Calculations on H at an interstitial site (Hᵢ) in InP (charge state +1) with r2SCAN meta-GGA (remark: such values missed their lab check, which had only other elements; one k-point can split like atoms by about 0.3 eV) yield a defect-induced change in the 2p binding energy of one phosphorus atom 1.4 Å from the center of the defect (initial-state model, relative to the perfect crystal) of 0.76 eV, a defect-induced change in the 3d binding energy of one indium atom 2.1 Å from the center of the defect (initial-state model, relative to the perfect crystal) of 0.84 eV, an initial-state In 3d core-level binding-energy shift relative to the perfect crystal, averaged over 3 atoms 3.2 Å from the defect center of 0.28 eV, an initial-state P 2p core-level binding-energy shift relative to the perfect crystal, averaged over 3 atoms 3.5 Å from the defect center of 0.43 eV, an initial-state P 2p core-level binding-energy shift relative to the perfect crystal, averaged over 6 atoms 4.3 Å from the defect center of 0.26 eV and an initial-state In 3d core-level binding-energy shift relative to the perfect crystal, averaged over 2 atoms 4.5 Å from the defect center of 0.28 eV.